Calculated properties

famatinite Cu3SbS4 (#121), (100) biaxial strain, ε∥ = +2.4%, ε⊥ = 0; WC; density of states within about 0.2 eV of the Fermi level: 0.256 states/eV per atom
LaAuZn2Ge (Imm2); N12-SX; calculated band gap: 0.0 eV
cubic cobalt gallium germanide (Co2GaGe) (#225), (001) biaxial strain, ε∥ = +4.5%, ε⊥ = 0; DFT-r2SCAN; lowest optical phonon at the zone centre (negative if imaginary): 133.4 cm⁻¹
trigonal CsGaPH (#156); DFT-r2SCAN; formation energy: -0.4 eV/atom